At the PBE0-D4//rev-vdW-DF2 level, the formation of MnC5O5(g) from 1/2 Mn2(CO)10(s) (C2/c phase, molecular solid, 2 formula units in each primitive cell) (remark: the same calculation in rev-vdW-DF2 missed its lab check on differences between like compounds) shows a ΔE_sub (static, no vibrations) of 125.6 kJ mol⁻¹ and a molar enthalpy of sublimation at T = 298 K of 119.1 kJ mol⁻¹.

At the PBEsol level, SrCu4As2 [R-3m] (r²SCAN geometry) shows a ρ₀λ product along a (constant mean free path approximation) of 23.8 ×10⁻¹⁶ Ω m², a (ρ₀λ)_c, constant mean free path of 32.0 ×10⁻¹⁶ Ω m² and a ratio λ/⟨σ⟩ of mean free path to direction-averaged conductivity (constant λ) of 26.0 ×10⁻¹⁶ Ω m².

According to PBEsol, (Zn, Ti)-codoped w-GaN with Zn on 16.7% and Ti on 16.7% of cation sites ((0001) film, -2% biaxial strain, one Ga32Zn8Ti8N48 SQS, single-domain) (remark: not checked against measurements) has a 33 component of the piezoelectric stress tensor e of 0.57 C/m², a 31 component of the piezoelectric stress tensor e of -0.59 C/m², a 15 component of the piezoelectric stress tensor e of -0.32 C/m² and an effective thin-film piezoelectric coefficient e31,f of -0.79 C/m².

At the r2SCAN+rVV10 level, an m-Hf0.5Zr0.5O2 (001) slab in vacuum (P21/c, 2 cation layers) (alternating Hf and Zr planes, bare surfaces) (remark: the same calculation in HSE06 missed its lab check; it may have no barrier to the lower form; only metastable; the k-mesh can miss a band edge) shows a bulk-referenced ionization potential on the side with the higher vacuum level of 7.37 eV and an E_vac − E_VBM(bulk) on the side with the lower vacuum level of 7.28 eV.

At the rev-vdW-DF2//r2SCAN+rVV10 level, the reaction HfCpCl3 → Hf(C5H5)Cl2* + Cl* (HfCpCl3 = trichloro(cyclopentadienyl)hafnium) at a full inhibitor layer of butanethiol (bound by BuSH → C4H9S* + ½ H2; 5.7 per nm²), less one molecule per cell, on bare Ru(0001) (1.57 nm² cell) (remark: not checked against measurements; the inhibitors move aside, over an unknown barrier) shows a final-state energy with products adsorbed, relative to reactants at infinite separation of 0.24 eV.

At the RPBE level, a single Cu adatom on bare cubic TaN(100), distorted (unreacted with the surface) (remark: the same calculation in r2SCAN+rVV10 missed its lab check; a soft, vacancy-free slab, unlike the real crystal) shows an adatom adsorption energy vs. free atom, sign chosen so that positive means bound of 1.72 eV.

According to r2SCAN-D4//PBE0-D3(BJ), the gas-phase reaction InMe2Cl + H2O → InMe2(OH) + HCl (remark: not checked against measurements) has a reaction enthalpy change, ΔH_rxn (298 K) of 93.0 kJ mol⁻¹.

According to PBEsol, a Rh_Al center in face-centered cubic aluminium (remark: this method missed its lab check) has an elastic dipole P, with Pij = P δij (positive for expansion of the host) of -4.8 eV.

According to harmonic transition-state theory on rev-vdW-DF2, the reaction Ir(MeCp)(cod)* → Ir(cyclo[CCH2CH2CHCHCH2CH2CH])(MeCp)* + H* on Ir(111) precovered with 1.2 (MeCp) per nm² (1.61 nm² cell, cod: 1,5-cyclooctadiene) (remark: this method missed its lab check on clean surfaces' barriers; the barrier may be too high, as the path starts above the reactants' lowest state; may be too fast, as any rise to the separated fragments isn't counted) has a log10 kf(200 °C) in s⁻¹ of 5.4, a log10 kf(300 °C) in s⁻¹ of 6.4 and a log10 kf(400 °C) in s⁻¹ of 7.1.

According to ωB97M-V//ωB97X-D3(BJ), the gas-phase dissociation (SiH2O)3⁺ → H5O3Si3 (SMILES O1[SiH]O[SiH2]O[SiH2]1) + H⁺ (parent molecule: cyclotrisiloxane) (remark: not checked against measurements) has a 0 K dissociation energy of 7.03 eV.

At the r2SCAN+rVV10 on rescaled rev-vdW-DF2 geometries level, Cl in place of one Si atom 0.4 Å below the Si-terminated TaSi2(10-12) surface (Cl relaxes off the site) (remark: the same calculation in rev-vdW-DF2 missed its lab check on pure metals) shows an energy to replace one silicon atom with chlorine, referred to gaseous HCl less half a molecule of H2 and to solid silicon of -1.13 eV and an E_segr from a like site at 4.2 Å depth to this site (negative if exothermic) of -4.61 eV.

According to LAK on r2SCAN geometries, an O atom (bonded to 2 In and 2 Zn; 3.62 Å from the defect) at an O vacancy (charge 0; the missing O was bonded to 3 In; nearest metals In at 1.7 Å, In at 2.1 Å, In at 2.4 Å, Ga at 2.9 Å and Ga at 3.5 Å) in amorphous InGaZnO4 (cooled at 3 K/ps) (remark: such values missed their lab check; a learned potential made the glass; the sign means little, as η is near 1) has a C_Q (e²qQ/h) of ¹⁷O of 2.51 MHz.

According to r2SCAN on r2SCAN+rVV10 geometries, a C atom (bonded to 2 H and 2 C; the lower in binding energy of 2 such; one of 2 alike) of gaseous hexane (gas phase, single molecule) has a Bader atomic charge q(C) in the electronic ground state of 0.07 e and a Bader charge of C with the core hole (hole charge included) of -1.10 e.

At the r²SCAN level, (Li, Ta)-codoped w-AlN with Li on 4.17% and Ta on 4.17% of cation sites (σ = 0, monodomain, single SQS configuration, Al44Li2Ta2N48) (remark: the same calculation in r2SCAN+rVV10 missed its lab check) shows a piezoelectric coefficient d33 of 6.9 pm/V, a piezoelectric coefficient d31 of -2.6 pm/V, a piezoelectric coefficient d15 of -2.4 pm/V and a substrate-clamped piezoelectric response d33,f along c of 5.17 pm/V.

According to r²SCAN, tetragonal (P42/nmc) HfO2 with La on 3.12% of the cation sites and Ta on 3.12% of the cation sites (stress-free, one quasi-random Hf30LaTaO64 cell) (remark: not checked against measurements; the tetragonal cell is distorted, and is tetragonal only on average) has a ⟨ε∞⟩ of 4.73.

According to r2SCAN+rVV10, Y-doped layered hexagonal Zn0.67Mg0.33O with charge-compensating cation vacancies (Y on 4.17%, vacancies on 2.08% of cation sites), layers held flat (no applied stress, one SQS realization with cell contents Zn29Mg16Y2O48) (remark: not checked against measurements) has a relative energy with respect to the wurtzite phase of 19.2 meV per formula unit.

According to HSE06, a C dangling bond (backed by three Si) near the interface of SiO2 on the polar faces of 4H-SiC (0.9 Å into the 4H-SiC from interface 2, the C face, (000-1), of 4H-SiC against SiO2) (remark: one site in one model; one charge is only metastable; this method failed its lab check) has an E(+1/0) − EV in terms of the 4H-SiC valence band edge of -0.13 eV, an E_CBM − ε(+1/0) in 4H-SiC of 3.27 eV, a +1/0 CTL referenced to the VBM of amorphous SiO2 of 2.23 eV and an energy from the +1/0 transition level up to the amorphous SiO2 CBM of 5.25 eV.

According to HSE06+D3(BJ), a singly coordinated O bonded to one Hf near the a-HfO2/monolayer WS2 interface (in the amorphous HfO2, 2.0 Å away from interface 1) (remark: one site in one model; this method missed its lab check; includes rebonding) has a configuration coordinate displacement ΔQ for the +1/-1 transition of 13.2 amu^½ Å.

According to PW6B95-D3(BJ)//ωB97X-D3(BJ), the gas-phase ligand exchange SiH3N(CH3)2 + AlH(CH3)2 → SiH4 + Al(N(CH3)2)(CH3)2 (remark: not checked against measurements) has an enthalpy change from reactants to products at 298 K of -53.1 kJ mol⁻¹.

At the HSE06 + Boltzmann transport with a constant mean free path level, SrPd4B [Pnma] (r2SCAN structure, axes b < a < c) (remark: not checked against measurements) shows a transverse ordinary magnetoresistance Δρ/ρ0 (three-axis mean, B × mean free path = 100 T·nm) of 3.5 %, a transverse ordinary magnetoresistance Δρ/ρ0 (three-axis mean, B × mean free path = 1000 T·nm) of 96 %, an orbital Δρ/ρ (B ∥ I, three-axis average, Bℓ = 100 T nm) of 1.9 % and an orbital Δρ/ρ (B ∥ I, three-axis average, Bℓ = 1000 T nm) of 40 %.

According to r²SCAN, a Te_O center in monoclinic gallium sesquioxide (O site, CN = 3 (Ga), d_avg = 1.91 Å, M = 1 μB (q = +5), 0 μB (q = +4)) (remark: it has rearranged away from the named sites; one charge is never the lowest (negative U); the same atoms are lower as another defect; an unsure charge correction; such energies were too low in their lab check) has a vertical PL energy, conduction band electron captured by the defect at q = +5 of 1.52 eV.

At the HSE06 on r2SCAN geometries level, an O atom (bonded to 1 In, 1 Ga and 1 Zn; 3.95 Å from the defect) at an O vacancy (charge 0; the missing O was bonded to 3 In and 1 Zn; nearest metals Zn at 1.8 Å, In at 2.1 Å, In at 2.6 Å, In at 2.7 Å and Ga at 3.1 Å) in amorphous InGaZnO_x (In/Ga/Zn molar ratio 4/2/3) (remark: such values missed their lab check; a learned potential made the glass) shows a C_Q (e²qQ/h) of ¹⁷O of 4.62 MHz.

At the r2SCAN+rVV10 level, the etch step *WOF2 + *F → WOF3(g) (the W is an adatom, and takes F from the terrace) on (110) surface of tungsten carrying 3.5 F per nm² on the terrace (lateral cell area of 1.13 nm²) (remark: the open-shell product is less sure) shows a zero-point correction to the reaction energy to the separated products of -0.02 eV.

According to HSE06-D3(BJ)//r2SCAN+rVV10 with a ωB97M-V cluster correction, the etch step (*Ge)2(*SiH)GeH + Cl2(g) → (*Ge)2GeHCl + *SiHCl (Cl2 breaking the Ge-Si dimer bond) on Si0.5Ge0.5(100)-(2×1) slab with every dimer atom bonded to a single H (lateral cell area of 1.22 nm²) (remark: r2SCAN+rVV10 missed its lab check on barriers; a lower path may exist; one random arrangement of the alloy) has an activation energy from the adsorbed state of 0.78 eV, a relative energy of the transition state, with the separated reactants as zero of 0.62 eV, an activation energy of the reverse reaction of 3.98 eV and an overall barrier height, max(Ej − Ei) for state j after state i of 0.78 eV.